RPBE//r2SCAN+rVV10 run on α-cristobalite SiO2(101) surface with a single-silanol density of 4.9 nm⁻², reaction O-SiMe2(NMe2)* + O3 → O-SiMe(NMe2)(CH2-OOOH)* (oxidant's insertion; following O-H* + SiMe2(NMe2)2 → O-SiMe2(NMe2)* + HNMe2; the grafted Si is bonded to one O of the surface), 1.63 nm² cell (remark: not checked against measurements; one determinant describes ozone poorly) finished: TS energy vs. separated reactants = 0.97 eV, Ea,rev = 1.81 eV